{"formula": "CsCuHfS3", "sg": "Cmcm", "xc": "r2SCAN", "energy to give off solid S [eV per atom]": 1.64, "mass that the first step gives off as S [%]": 3.9}
{"formula": "KNbS2", "sg": "P6_3/mmc", "xc": "r2SCAN", "energy to give off solid S [eV per atom]": 2.42, "mass that the first step gives off as S [%]": 4.1}
{"formula": "LiS8Sc5", "sg": "P-1", "xc": "r2SCAN", "remark": "the crystal is unstable", "energy to give off solid S [eV per atom]": 1.89}
{"formula": "CsIn5S8", "sg": "C2/m", "xc": "r2SCAN", "energy to give off solid S [eV per atom]": 1.02, "mass that the first step gives off as S [%]": 3.3}
{"formula": "LaRbS2", "sg": "R-3m", "xc": "r2SCAN", "energy to give off solid S [eV per atom]": 3.86, "mass that the first step gives off as S [%]": 11.1}
{"formula": "KS2Sc", "sg": "R-3m", "xc": "r2SCAN", "energy to give off solid S [eV per atom]": 3.92, "mass that the first step gives off as S [%]": 21.6}
{"formula": "La5NaS8", "sg": "I-4", "xc": "r2SCAN", "energy to give off solid S [eV per atom]": 2.85, "mass that the first step gives off as S [%]": 6.6}